α-cristobalite SiO$_2$(101) at a single-silanol coverage of 4.9 groups/nm², etch step (*O)3Si(CF3) + HF(g) + H2O(g) → (*O)2SiF(CF3) + *OH + H2O(g) (HF breaking the Si-O back bond, with H2O as the proton's relay), cell area 1.63 nm²
functional: HSE06-D3(BJ)//r2SCAN+rVV10 with a CCSD(T) cluster correction
remark: r2SCAN+rVV10 missed its lab check on barriers; a lower path may exist; the saddle may be that of another motion
activation barrier (from the adsorbed state): 1.57 eV
transition-state energy (relative to the separated reactants): 0.39 eV

Si(100)-(2×1), with one H on each dimer atom, reaction Ru(chd)(CO)3 → Ru(chd)(CO)2* + CO (Ru(chd)(CO)3 = tricarbonyl(1,3-cyclohexadiene)ruthenium), 1.18 nm² cell
functional: HSE06-D3(BJ)//r2SCAN+rVV10
remark: r2SCAN+rVV10 missed its lab check on barriers
activation barrier (from the adsorbed state): 1.52 eV
transition-state energy (relative to the separated reactants): 0.92 eV